Computed values

* AgBr3ClTl2 (No. 38): r²SCAN+rVV10 shortest Ag–Cl bond length 2.46 Å, shortest Ag–Br bond length 2.56 Å, shortest Tl–Cl bond length 3.24 Å
* As2CoMn (No. 58): r²SCAN shortest Co–As bond length 2.46 Å, shortest Mn–As bond length 2.48 Å
* C4N3Zr8 (No. 12): r²SCAN shortest Zr–C bond length 2.27 Å, shortest Zr–N bond length 2.33 Å
* AgBiSe2 (No. 141): r²SCAN+rVV10 shortest Ag–Se bond length 2.90 Å, shortest Bi–Se bond length 2.90 Å
* YSc5Ga3 (P63/mcm): r²SCAN shortest Sc–Ga bond length 2.74 Å, first-neighbor distance r(Sc–Sc) 3.13 Å, first-neighbor distance r(Y–Y) 3.13 Å
* At3V (No. 193): r²SCAN+rVV10 shortest V–At bond length 2.85 Å
* BaCaPt2 (P-6m2): r²SCAN first-neighbor distance r(Pt–Pt) 2.66 Å, shortest Ca–Pt bond length 3.08 Å, shortest Ba–Pt bond length 3.11 Å
* As4Ni3PdTiZr2 (No. 6): r²SCAN shortest Ni–As bond length 2.38 Å, shortest Pd–As bond length 2.48 Å, shortest Ti–As bond length 2.49 Å, shortest Zr–As bond length 2.70 Å, shortest Zr–Ni bond length 2.72 Å
* In3Na4NiO8 (No. 166): r²SCAN+U shortest Ni–O bond length 2.08 Å, shortest In–O bond length 2.18 Å, shortest Na–O bond length 2.39 Å
* C2H4N2O4 (P-1): r²SCAN+rVV10 shortest H–N bond length 1.02 Å, shortest C–H bond length 1.08 Å, shortest C–O bond length 1.21 Å, shortest O–N bond length 1.21 Å
* Ca3Ni2Pt7 (No. 166): r²SCAN shortest Ni–Pt bond length 2.52 Å, first-neighbor distance r(Pt–Pt) 2.66 Å, shortest Ca–Ni bond length 3.09 Å, shortest Ca–Pt bond length 3.10 Å
* PtCuZn4 (C2/m): r²SCAN shortest Cu–Zn bond length 2.62 Å, shortest Pt–Zn bond length 2.65 Å